Simulation summary

[r2SCAN+rVV10] cubic La4Ge3 in I-43d: V/N = 29 Å³ per atom
[r2SCAN] Th3Pt3Sb4 in I-43d: calculated energy band gap = 1.0 eV
[r2SCAN+rVV10] trigonal CsGaI3 in P-3m1: V/N = 43 Å³ per atom
[HSE06+D3] hexagonal LuCl3 in P63/mmc: V/N = 30 Å³ per atom
[r2SCAN] trigonal Ga2GeTe4 in P-3m1: net magnetic moment μ = 0.0 μ_B/atom
[HSE06] orthorhombic Ga2AlSb3 in Imm2: calculated smallest direct gap = 1.21 eV
[r2SCAN] cubic YPd in Pm-3m: bandwidth of hyperbolic dispersion = 0.00 eV, C*_ab = 18, L* = 76, a* value = 5, b* color value (+ yellow, − blue) = 17, lowest principal plasma energy = 6.53 eV
[r2SCAN] Ba2Zn3As2O2 in I4/mmm: calculated smallest direct gap = 0.69 eV
[r2SCAN] Ba6AuInN2 in P21/m: maximum on-site magnetic moment = 0.42 μ_B, saturation magnetization = 0.03 T, magnitude of the spin polarisation P at the Fermi energy = 35 %, energy of the lowest non-ferromagnetic order relative to the ferromagnetic state = 9 meV per magnetic atom
[r2SCAN] tetragonal BaPd2InSn in P4/nmm: net magnetic moment μ = 0.0 μ_B/atom
[r2SCAN, from the optical spectrum] LiCuAl2 in Fm-3m: plasma frequency of the Drude term = 5.82 eV
[r2SCAN] monoclinic ZrTiS4 in P2/m: heat of formation = -1.6 eV/atom
[PET-OMat, harmonic (on a structure that the potential relaxed and DFT didn't)] orthorhombic Li2LaMg in Cmcm, element: La: wavenumber of the lowest-lying q = 0 optical phonon computed with an ML potential (negative for an unstable mode) = 38 cm⁻¹, highest zone-centre mode wavenumber from an ML force field neglecting LO/TO splitting = 368 cm⁻¹, phonon ω_min over cell-doubling q (ML potential, < 0 if imaginary) = -45 cm⁻¹, wavenumber of the largest imaginary mode from a machine-learned force field (written as negative, 0 if absent) = -45 cm⁻¹, maximum phonon frequency (machine-learning potential) = 376 cm⁻¹
[r2SCAN] tetragonal LaHgTe in P4/nmm: V/N = 31 Å³ per atom
[r2SCAN+rVV10] trigonal Pt2ZrSe6 in P-3m1: heat of formation = -0.8 eV/atom
[r2SCAN] orthorhombic NaTl4 in Immm: crystallographic density D_x = 9.49 g/cm³, signed distance to the hull of all other phases (positive above) = 21 meV per atom, cohesive energy of the solid = 1.94 eV/atom, total density of states (TDOS) at E_F = 0.45 per eV per atom
[r2SCAN] orthorhombic Y(CO3)(OH) in Amm2: heat of formation = -2.3 eV/atom
[r2SCAN] rhombohedral NaPbF3 in R3c: crystallographic density D_x = 6.04 g/cm³, signed distance to the hull of all other phases (positive above) = 19 meV per atom, cohesive energy of the solid = 4.00 eV/atom
[HSE06] trigonal InAlTeO6 in P312: calculated energy band gap = 3.9 eV
[r2SCAN] Heusler ScNi2In: bandwidth of hyperbolic dispersion = 0.00 eV, C*_ab = 13, L* = 76, a* value = 0.00, b* color value (+ yellow, − blue) = 13, lowest principal plasma energy = 5.35 eV
[r2SCAN+rVV10] Al(SCN)S in Pmn21: crystallographic density D_x = 2.04 g/cm³, signed distance to the hull of all other phases (positive above) = 184 meV per atom, cohesive energy of the solid = 4.97 eV/atom
[r2SCAN] monoclinic CaGeP2S6 in P21: V/N = 23 Å³ per atom
[r2SCAN] orthorhombic LiTh2AlSi2 in Imm2: crystallographic density D_x = 7.12 g/cm³, signed distance to the hull of all other phases (positive above) = -20 meV per atom, cohesive energy of the solid = 5.01 eV/atom, total density of states (TDOS) at E_F = 0.13 per eV per atom
[r2SCAN+rVV10] orthorhombic LiBeBi in Pnma: net magnetic moment μ = 0.0 μ_B/atom